At the PBEsol on r2SCAN geometries level, interstitial Cd diffusion in molybdenum disilicide [I4/mmm, tetragonal] (remark: not checked against measurements; may not be converged with the cell's size; a lower, disordered structure isn't counted) shows a solution energy at the highest saddle point, relative to bulk Cd of 8.28 eV.